Task: estimate the DFT-PBEsol result for Pb4CdSTe4 (No. 166) (+1% uniaxial deformation along [1-100]).
Answer: lowest optical phonon at the zone centre (negative if imaginary) 31.65 cm⁻¹